[DFT (r2SCAN)] FeGa4 in Im-3m: net moment = 0.37 μB per atom
[DFT (PBEsol)] Zr3Mo2Ga3B in P63/mcm: net moment = 0.00 μB per atom
[r2SCAN+rVV10] K2Sc6Te9 in P-62m: net moment = 0.00 μB per atom
[r2SCAN+rVV10] GdSc23Te12Se24 in Pmm2 (remark: the magnetic order is undecided): net moment = 0.12 μB per atom
[DFT (r2SCAN)] Mn4BBi2 in I4/m (remark: the magnetic order is undecided): net moment = 0.00 μB per atom
[DFT (r2SCAN)] CdB6O10 in P213: net moment = 0.00 μB per atom
[r2SCAN+rVV10] La4Si2PO8Cl in P21/m: net moment = 0.00 μB per atom
[DFT (r2SCAN)] Ti2TaMo2Ru2 in Pnma: net moment = 0.00 μB per atom
[r2SCAN+rVV10] ZnInAsSe3 in Pmn21: net moment = 0.00 μB per atom
[DFT (r2SCAN)] BaMn4FeGeAs2 in P4/mmm (remark: the magnetic order is undecided): net moment = 0.31 μB per atom
[hybrid DFT (HSE06)] (NH4)2MgRuF6 in I4/m: net moment = 0.00 μB per atom
[r2SCAN+rVV10] Ta4HgSe in Pmma: net moment = 0.00 μB per atom